Crystal	System	Theory	Remark	Result
ScCp2Cl* + Al(CH<sub>3</sub>)<sub>3</sub>* → ScCp2* + Al(CH<sub>3</sub>)<sub>3</sub>Cl* on the Al/Sc-terminated Al<sub>3</sub>Sc(111) surface	-	harmonic transition-state theory on rev-vdW-DF2	this method missed its lab check on barriers; a lower path, on which other bonds change too, may exist; only an estimate, as no saddle converged	log10 k<sub>fwd</sub> (s⁻¹ per site, unit coverages) at 200 °C 6.2; log10 k<sub>fwd</sub> (s⁻¹ per site, unit coverages) at 300 °C 7.4; log10 k<sub>fwd</sub> (s⁻¹ per site, unit coverages) at 400 °C 8.2
uncovered (110) face of molybdenum	Si atom (bonded to N and 3 C) of intact adsorbed SiMe3(NEt2), coverage 0.89 per nm²	RPBE ΔSCF on r2SCAN+rVV10 geometries	its lab check passed, but had no case like this; the hole is probably overscreened in this small cell	Si 2p3/2 binding energy (referenced to the Fermi level, calibrated to one measured line) 101.31 eV